DFT results

1. chlorine impurity at the (10-12)[1-210] symmetric tilt boundary in hexagonal close-packed ruthenium, substitutional at a Ru site 3.4 Å from the GB plane, one solute per 0.69 nm²: r2SCAN meta-GGA (remark: this method missed its lab check) E_seg vs. substitutional solute in bulk Ru (E_seg < 0: segregation favored) -0.15 eV